First-principles data

Sn substituting for Ga in TaV2Ga [P4/mmm] (25% Sn) was studied in DFT (LDA), where its electronic density of states near the Fermi level (within about 0.4 eV) equals 0.916 states/eV per atom. L12 Ni3Fe [Pm-3m] was studied in HISS, where its electronic density of states near the Fermi level (within about 0.4 eV) equals 0.158 states/eV per atom, its degree of spin polarisation around EF equals 28.86 % and its largest local magnetic moment (spin contribution) equals 3.621 Bohr magnetons. Experiment gives it an ordered moment of 2.97 μB (Cu3Au type, for Fe, ordered, neutron diffraction). tetragonal VPd9Sn2 [P4/mmm] was studied in MS-PBEl, where its electronic density of states near the Fermi level (within about 0.4 eV) equals 0.518 states/eV per atom, its degree of spin polarisation around EF equals 24.84 % and its largest local magnetic moment (spin contribution) equals 1.487 Bohr magnetons. Within r2SCAN+rVV10, a neutral titanium-site vacancy (VTi) in tetragonal Ti2NbMn3 [P4/mmm] (24-site supercell) (remark: doubtful) is found to have an electronic density of states near the Fermi level (within about 0.4 eV) of 0.762 states/eV per atom, a degree of spin polarisation around EF of -47.27 %, a net magnetic moment of the simulation cell (spin only) of 11.88 Bohr magnetons and a largest local magnetic moment (spin contribution) of 3.086 Bohr magnetons. L12 NbAl3 was studied in DFT-r2SCAN, where its electronic density of states near the Fermi level (within about 0.4 eV) equals 0.471 states/eV per atom. Within DFT-HSE06, rhombohedral Y8SbTe4Se3 [R-3m] is found to have an electronic density of states near the Fermi level (within about 0.4 eV) of 0.372 states/eV per atom. Within DFT-HSE06, a neutral rhodium-site vacancy (VRh) (site 2 of 2) in trigonal Ba2Rh [P-3m1] (36-site supercell) is found to have an electronic density of states near the Fermi level (within about 0.4 eV) of 0.575 states/eV per atom. Within LDA+U, Cu6InO8 [Fm-3m] is found to have an electronic density of states near the Fermi level (within about 0.4 eV) of 0.419 states/eV per atom. Within DFT-HSE06, Zr substituting for Al in Co2AlSi2 [P-3m1] (1 in 9) is found to have an electronic density of states near the Fermi level (within about 0.4 eV) of 0.219 states/eV per atom. rhombohedral Au3InSnBi [R3] was studied in DFT-r2SCAN, where its electronic density of states near the Fermi level (within about 0.4 eV) equals 0.398 states/eV per atom. Within DFT-PBEsol, a boron-for-nitrogen substitution (BN) in rhombohedral Zr8C5N3 [R-3m] (1 of 6 replaced) is found to have an electronic density of states near the Fermi level (within about 0.4 eV) of 0.212 states/eV per atom. A neutral interstitial nitrogen atom (N_i) in monoclinic Ag3In [C2/m] (32-site supercell) was studied in DFT-r2SCAN, where its electronic density of states near the Fermi level (within about 0.4 eV) equals 0.271 states/eV per atom. Within DFT (LDA), ZrTi3V2Si6 [Pm] is found to have an electronic density of states near the Fermi level (within about 0.4 eV) of 0.668 states/eV per atom. A scandium-for-yttrium substitution (ScY) in CrB-type YSi (1 of 16 replaced) was studied in r2SCAN+SOC, where its electronic density of states near the Fermi level (within about 0.4 eV) equals 0.492 states/eV per atom. tetragonal Mg2CuAl [P4mm] was studied in DFT-r2SCAN, where its electronic density of states near the Fermi level (within about 0.4 eV) equals 0.323 states/eV per atom. Within DFT-r2SCAN, monoclinic Pd3Ag2Sb [P2/m] is found to have an electronic density of states near the Fermi level (within about 0.4 eV) of 0.365 states/eV per atom. An iodine-for-sulfur substitution (IS) in trigonal HfSnS2Te2 [P-3m1] (1 of 8 replaced) was studied in rVV10, where its electronic density of states near the Fermi level (within about 0.4 eV) equals 0.358 states/eV per atom. Ga substituting for Sn in Ag2HgSnSe2Te2 [Fmm2] (1 in 4) was studied in DFT-PBEsol, where its electronic density of states near the Fermi level (within about 0.4 eV) equals 0.241 states/eV per atom. Within DFT-HSE06, the hexagonal Mg2NiSi (10-10) surface [P63/mmc] (3.5 Å slab) is found to have an electronic density of states near the Fermi level (within about 0.4 eV) of 0.352 states/eV per atom. A neutral C vacancy (site 5 of 5) in Si8C7Ge [Pmm2] (64-atom cell) was studied in DFT-HSE06, where its electronic density of states near the Fermi level (within about 0.4 eV) equals 0.074 states/eV per atom. Within HISS, a titanium-for-molybdenum substitution (TiMo) in cubic MoNi5 [F-43m] (1 of 4 replaced) is found to have an electronic density of states near the Fermi level (within about 0.4 eV) of 0.496 states/eV per atom. A strontium-for-barium substitution (SrBa) (6-fold site) in rhombohedral Ba3Cr2O8 [R-3m] (1 of 6 replaced) was studied in DFT-PBEsol (remark: doubtful: the cells may differ in a second way, such as a distortion that only some of them made, so their differences needn't come from the stated change), where its electronic density of states near the Fermi level (within about 0.4 eV) equals 0.399 states/eV per atom. An antimony-for-germanium substitution (SbGe) (10-fold site) in monoclinic HfTi3Ge2Si6 [C2] (1 of 6 replaced) was studied in DFT-PBEsol, where its electronic density of states near the Fermi level (within about 0.4 eV) equals 0.333 states/eV per atom. Within DFT-HSE06, a sodium-for-strontium substitution (NaSr) in tetragonal ordered Ba0.5Sr0.125Ca0.375 [P4/mmm] (1 of 4 replaced) is found to have an electronic density of states near the Fermi level (within about 0.4 eV) of 1.337 states/eV per atom. Within DFT-r2SCAN, a molybdenum-for-chromium substitution (MoCr) (8-fold site) in hexagonal Cr5Ge3C [P63/mcm] (1 of 20 replaced) (remark: doubtful) is found to have an electronic density of states near the Fermi level (within about 0.4 eV) of 0.631 states/eV per atom, a degree of spin polarisation around EF of 41.71 %, a net magnetic moment of the simulation cell (spin only) of 36.11 Bohr magnetons and a largest local magnetic moment (spin contribution) of 2.851 Bohr magnetons. Within DFT-PBEsol, a neutral palladium antisite on the scandium site (PdSc) (8-fold site) in tetragonal Sc4PdGa3 [P4/mmm] (32-site supercell) is found to have an electronic density of states near the Fermi level (within about 0.4 eV) of 0.626 states/eV per atom. A neutral selenium-site vacancy (VSe) (next to 4 Cu) in orthorhombic ordered Cu2Te0.5Se2.5 [Pmmn] (40-site supercell) was studied in DFT-r2SCAN, where its electronic density of states near the Fermi level (within about 0.4 eV) equals 0.502 states/eV per atom. Within DFT-PBEsol, monoclinic TiPt4Pd3Si8 [Pm] is found to have an electronic density of states near the Fermi level (within about 0.4 eV) of 0.379 states/eV per atom. Within DFT-PBEsol, a neutral Sb vacancy in Ba2Mg4Sn3Sb [P-4m2] (40-atom cell) is found to have an electronic density of states near the Fermi level (within about 0.4 eV) of 0.245 states/eV per atom. Within OFR2, a titanium-for-calcium substitution (TiCa) in tetragonal Ca2PdIn8 [P4/mmm] (x_Ti = 25%) is found to have an electronic density of states near the Fermi level (within about 0.4 eV) of 0.418 states/eV per atom. rhombohedral ScRu2RhGa4 [R-3m] was studied in DFT-r2SCAN, where its electronic density of states near the Fermi level (within about 0.4 eV) equals 0.316 states/eV per atom. trigonal FeMnCo2Ni8 [P-31m] was studied in HSE12s, where its electronic density of states near the Fermi level (within about 0.4 eV) equals 0.337 states/eV per atom, its degree of spin polarisation around EF equals -30.07 % and its largest local magnetic moment (spin contribution) equals 4.292 Bohr magnetons.